At the transition-state theory on rev-vdW-DF2//r2SCAN+rVV10 level, the reaction Ru(acac)2(CO)2 → Ru(acac)2(CO)* + CO (Ru(acac)2(CO)2 = bis(acetylacetonato)dicarbonylruthenium) at a full inhibitor layer of (dimethylamino)trimethylsilane (bound by SiMe3(NMe2) + H* → SiC3H9* + C2H7N; 2.8 per nm²), less one molecule per cell, on a-SiO2 with an OH site density of 4.1 sites/nm² (1.45 nm² supercell, gas pressure 10 Pa) (remark: not checked against measurements; an unconfirmed saddle; crowded by its periodic images; one patch of a glass that a learned potential made; the slab has a lower form; with estimated vibrations) shows a log10 of the site-normalized net reaction rate in s⁻¹ at 150 °C, with competing channels neglected of -22.5, a log10 of the site-normalized net reaction rate in s⁻¹ at 250 °C, with competing channels neglected of -18.9 and a log10 of the site-normalized net reaction rate in s⁻¹ at 350 °C, with competing channels neglected of -16.5.
At the transition-state theory on HSE06-D3(BJ)//r2SCAN+rVV10 level, the reaction N-[C6H12BO2]* + MoO2Cl2 → N-MoOCl2(O[C6H12BO2])* at a full inhibitor layer of pinacolborane (bound by HBpin + H* → BC6H12O2* + H2; 1.7 per nm²), less one molecule per cell, on NH2/NH-terminated amorphous Si3N4 (4.3 NH2/nm², 4.3 NH/nm²) (1.16 nm² supercell, gas pressure 10 Pa) (remark: not checked against measurements; its edge-sharing tetrahedra may be unusually reactive; one patch of a glass that a learned potential made; the product can fall back, so it assumes a further step that takes 1 s; the slab has a lower form; with estimated vibrations) shows a log10 of the site-normalized net reaction rate in s⁻¹ at 250 °C, with competing channels neglected of -11.0, a log10 of the site-normalized net reaction rate in s⁻¹ at 400 °C, with competing channels neglected of -6.2 and a log10 of the site-normalized net reaction rate in s⁻¹ at 550 °C, with competing channels neglected of -5.6.